rev-vdW-DF2 predicts that the band of the symmetric C-H stretch of CH3 bonded to Si (2 modes per cell) at the reacting site after the step O-H* + SiMe2(NMe2)2 → O-SiMe2(NMe2)* + HNMe2 on α-cristobalite SiO2(101) surface with 4.9 single silanol groups per nm² (supercell cross-section 1.6 nm²) (remark: not checked against measurements; the product may have lower forms) has an IR intensity per cell with the field normal to the surface of 3.0 km/mol. transition-state theory on ωB97M-V//r²SCAN+rVV10 gives the reaction N-SiCl3* + NH3 → N-SiCl2(NH2)* + HCl (co-reactant's ligand exchange; following N-H* + SiCl4 → N-SiCl3* + HCl; the grafted Si is bonded to one NH of the surface) on β-Si3N4(0001) terminated with 6.0 NH2 and 6.0 NH groups per nm² (periodic surface cell, 1.50 nm²) (remark: r2SCAN+rVV10 missed its lab check on barriers; the products lie above the transition state) a log10 of the number of barrier crossings per second per free site from the gas at 1 Torr, 100 °C of -2.8, a log10 of the number of barrier crossings per second per free site from the gas at 1 Torr, 200 °C of -2.0, a log10 of the number of barrier crossings per second per free site from the gas at 1 Torr, 300 °C of -1.4, a log10 of the number of barrier crossings per second per free site from the gas at 1 Torr, 400 °C of -1.0, a log10(k/s⁻¹) from the adsorbed state at 100 °C of 6.1 and a log10(k/s⁻¹) from the adsorbed state at 200 °C of 7.5. CCSD(T)//ωB97X-D3(BJ) predicts that gaseous MoI2 (name: molybdenum diiodide) (remark: not checked against measurements) has a vertical IP of 8.05 eV, an adiabatic ionization energy of 8.06 eV and an adiabatic electron affinity Eea of 2.92 eV. PBE0-D3(BJ)/SMD//B3LYP-D4 gives the breaking of the Sn-O bond in a cluster model of SnO2, Sn(OH)3-OSn(OH)3, on reaction with NH3 in the aqueous phase (with 3 extra explicit water molecules and 1 M etchant, route where the new group first attaches to the metal) (remark: this method missed its lab check; includes the metal's uptake of water; the metal may hold too few waters; forms with a further bridge, which can be much lower, were left out) a ΔGRC relative to isolated reactants (T = 25 °C) of -81.0 kJ mol⁻¹, a free energy of the Sn–N bond-forming transition state TS1 relative to the isolated reactants at 25 °C of -38.0 kJ mol⁻¹, a Gibbs free energy of the intermediate (bond intact, new non-water ligand on the metal) relative to the separated reactants at 25 °C of -106.9 kJ mol⁻¹, a ΔG‡(TS2) with respect to the separated reactants for Sn–O bond scission at 25 °C of -54.3 kJ mol⁻¹ and a product-complex free energy at 25 °C, referenced to the free reactants of -62.5 kJ mol⁻¹. GGA-PBEsol gives a pseudomorphic Ru overlayer on Rh(111) at 1 ML coverage (remark: the added element's arrangement is assumed) a Ru d-band center relative to EF, topmost layer of -1.47 eV. HSE gives a Si interstitial (Si(i)) in 4H-silicon carbide (4H polytype, charge -1, spin 1/2, about C1 symmetry, nucleus: Si with 2 C at 1.84 to 1.87 Å and 4 Si at 2.04 to 2.55 Å, part of the defect, 2.04 Å from the atom with the most spin) (remark: this charge is never the stable one; rough, as it's sensitive to the k-mesh; the isotropic part lacks core polarization) a smallest-magnitude principal value of the ²⁹Si hyperfine tensor of 6.20 MHz, a median-magnitude eigenvalue of A(²⁹Si) of -6.55 MHz and a ²⁹Si principal hyperfine coupling constant of largest magnitude of 7.28 MHz. RPBE-D3//r²SCAN+rVV10 gives MgCp2 adsorbed on hydroxylated bixbyite Y2O3(111), with 3.1 bridging OH per nm² (adsorbed without dissociation, 0.52/nm²) (remark: not checked against measurements; partly dissociated, with a bond stretched by over 18%) an adsorption energy (negative if bound) of -1.72 eV. binary-encounter-Bethe (BEB) theory on Hartree-Fock orbitals with an ωB97M-V threshold predicts that gaseous GaMe2(OiPr) (name: isopropoxodimethylgallium) (remark: not checked against measurements) has a maximum total EI cross section of 18.2 Å² and an electron kinetic energy at the ionisation cross-section peak (E_peak) of 78 eV.